DFT results

We ran r²SCAN+rVV10 on a C atom (bonded to H, 2 C and Hf; one of 5 alike) of intact adsorbed HfCp(NMe2)3 on bare TiN (100) substrate (surface coverage 0.86 nm⁻²) and found that its interatomic distance between bonded C and H atoms is 1.08 angstrom, its lower end of the C–C bond-length range is 1.40 angstrom, its longest C–C bond length is 1.42 angstrom, its interatomic distance between bonded C and Hf atoms is 2.69 angstrom and its z coordinate relative to the highest non-hydrogen atom of the slab without adsorbate is 5.0 angstrom.

We ran PBE0-D3(BJ) on the gas-phase reaction Sc(hfac)3 + H2O → Sc(OH)(hfac)2 + Hhfac (hfac: hexafluoroacetylacetonato) (remark: not checked against measurements) and found that its reaction enthalpy ΔH<sub>r</sub> at T = 298 K is 92.1 kJ mol⁻¹ and its ΔS<sub>rxn</sub> at 298 K and 1 bar is 64 J/(mol K).

When an O atom (bonded to 3 In and 1 Ga at 1.91 to 2.21 Å) in non-crystalline In–Ga–Zn oxide with [In]:[Ga]:[Zn] = 4:1:1 (defect-free, melt-quenched sample 1) is calculated with r²SCAN (remark: such values missed their lab check; a learned potential made the glass), the ¹⁷O C_Q is 1.65 MHz and the quadrupolar asymmetry is 0.17.

We ran B3LYP-D4/C-PCM on the aqueous cleavage of the Si-O bond of SiH3-OSiH3 (a cluster model of hydrogen silsesquioxane) by HF (3 further explicit waters, etchant at 1 mol/L, associative path) (remark: this method missed its lab check) and found that its free-energy increase ΔG at 25 °C between the two states identified by ωB97M-V as setting the barrier is 61.9 kJ mol⁻¹.

When the reaction O-[C4H12NSi]* + HfCp2Cl2 → O-Hf(C5H5)2Cl* + [C4H12NSi]Cl (HfCp2Cl2 = dichlorobis(cyclopentadienyl)hafnium) at a full inhibitor layer of bis(dimethylamino)dimethylsilane (bound by SiMe2(NMe2)2 + H* → SiC4H12N* + C2H7N; 1.7 per nm²), less one molecule per cell, on a-HfO<sub>2</sub> (6.7 OH/nm²) (supercell area of 1.19 nm²) is calculated with rev-vdW-DF2//r²SCAN+rVV10 (remark: not checked against measurements; one patch of a glass that a learned potential made), the reaction energy from the separated reactants to the adsorbed products is 1.00 eV and the reaction energy from the separated reactants to the separated products is 0.71 eV.

We ran r²SCAN on an unsupported 0.38-nm-thick nanosheet with (100) faces, made of Rh in Fm-3m, #225 (conduction along [011] at 300 K, 2 atomic planes thick) (remark: not checked against measurements; magnetic here, unlike the bulk, perhaps spuriously; functionals differ widely on its moments) and found that its ballistic electrical conductance per unit width with a rigid -0.2 eV shift of the Fermi level is 9.23 G₀/nm, its ballistic electrical conductance per unit width with a rigid -0.1 eV shift of the Fermi level is 9.08 G₀/nm, its ballistic electrical conductance per unit width with a rigid +0.1 eV shift of the Fermi level is 10.3 G₀/nm and its ballistic electrical conductance per unit width with a rigid +0.2 eV shift of the Fermi level is 10.6 G₀/nm.

We ran r²SCAN+rVV10//rev-vdW-DF2 on an adlayer of RuCp on Ru(10-15) (A = 1.69 nm²) (remark: not checked against measurements) and found that its mean formation energy per adsorbate at 4.1 per nm², against Ru(s), CH<sub>4</sub>(g) and H<sub>2</sub>(g) is 5.15 eV.

We ran HSE06 on r²SCAN+rVV10 geometries on polar orthorhombic (Pca21) ZrO2 with Zn on 3.12% of the cation sites and compensating vacancies on 1.56% of the O sites (stress-free, one quasi-random Zr31ZnO63 cell, uniform polarization reversal through the tetragonal structure) and found that its calculated band gap (at the transition state) is 5.32 eV.